First-principles data

compound & system & functional & remark & defect-induced shift in the Ge 2p binding energy of the same atom [eV] \\
\hline
GeO$_2$-on-germanium system with (001) substrate orientation & Ge atom (bonded to 4 Ge at 2.45 to 2.78 Å; 4.4 Å from the defect's centre; 5.2 Å into the Ge from the interface) at interstitial H (charge -1; 7.8 Å into the Ge from the interface) in a stack & r2SCAN ΔSCF on HSE06 geometries & atoms' shifts narrowly missed their lab check; one small model of the interface & -0.77 \\